Calculated properties

Calculations on Sc3YN2 [P6_3/mmc] (P = 6 GPa) with PET-OMat-S (machine-learned potential) yield a V/N of 16.0 Å^3/atom.
Calculations on NbAlCo [P6_3/mmc] with r2SCAN+rVV10 yield a V/N of 14.0 Å^3/atom.
With BEEF-vdW, we obtain for Fe2ZnAl [I4/mmm] (spins ferromagnetic) a V/N of 12.9 Å^3/atom.
Calculations on Au2Se [Cmcm] with DFT (PBEsol) yield a V/N of 22.1 Å^3/atom.
Calculations on Ag5Au3 [P4/mmm] with PET-MAD-S 1.6 (machine-learned potential) yield a V/N of 17.6 Å^3/atom.
With DFT (PBEsol), we obtain for SbAlPAs [Cm] a V/N of 23.5 Å^3/atom.
Calculations on Rb2PbCd2Se4 [C2/m] (P = 2 GPa) with DFT (PBEsol) yield a V/N of 28.5 Å^3/atom.
Calculations on Cu2Ga2SeTe3 [Fmm2] with PET-MAD-S 1.6 (machine-learned potential) yield a V/N of 25.9 Å^3/atom.
With rev-vdW-DF2, we obtain for TaSn2PtS8 [P2/m] (-0.5% biaxial strain in the (001) plane) a V/N of 21.2 Å^3/atom.
With SevenNet-0 (machine-learned potential), we obtain for PtNiAl2 [I-4m2] a V/N of 13.5 Å^3/atom.
With PET-OMat-S (machine-learned potential), we obtain for EuNiGe3 [I4mm] a V/N of 18.8 Å^3/atom.
Calculations on CaNi2AlIn [I-4m2] with MACE-MPA-0 (machine-learned potential) yield a V/N of 18.7 Å^3/atom.